First-principles data

Ta2Al3 (C2/m, No. 12), cell parameters taken from V2Al3 / r²SCAN / electron-phonon coupling constant λ: 0.386 / electronic MFP λ_e (T = 300 K): 8.273 nm
Hf2InB2 (Cmmm, No. 65), cell parameters taken from Ti2InB2 / GGA-PBEsol / electron-phonon coupling constant λ: 0.288 / electronic MFP λ_e (T = 300 K): 12.74 nm
Hf2ZrVN2 (Pm), on the lattice of Hf2TiVN2 / r²SCAN / electron-phonon coupling constant λ: 0.327 / electronic MFP λ_e (T = 300 K): 5.562 nm
TiMo2Ir (F-43m, No. 216) / r²SCAN / electron-phonon coupling constant λ: 0.721 / electronic MFP λ_e (T = 300 K): 2.697 nm
beta-WP2, +4.5% shear deformation between [010] and [100] / r²SCAN / electron-phonon coupling constant λ: 0.195 / electronic MFP λ_e (T = 300 K): 15.93 nm
Ba2Cu3P (Pmm2, No. 25), cell parameters taken from Ba2Pd3P / GGA-PBEsol / electron-phonon coupling constant λ: 0.325 / electronic MFP λ_e (T = 300 K): 6.439 nm
RuPdAl2 (Fm-3m, No. 225) / GGA-PBEsol / electron-phonon coupling constant λ: 0.191 / electronic MFP λ_e (T = 300 K): 28.60 nm
MgScAg2 (Fm-3m, No. 225), cell parameters taken from MgScCu2 / GGA-PBEsol / electron-phonon coupling constant λ: 0.272 / electronic MFP λ_e (T = 300 K): 9.498 nm
TaNb5 (Cmmm) / r²SCAN / electron-phonon coupling constant λ: 1.470 / electronic MFP λ_e (T = 300 K): 2.227 nm